CuIn3P2S2 [No. 115]; PET-OMat-S (machine-learned potential); bulk modulus K 61 GPa
Hf3N6Nb2Zr [No. 187]; hybrid DFT (HSE06) (remark: doubtful: it includes the strain energy of another functional's geometry); formation energy per atom -1.6 eV per atom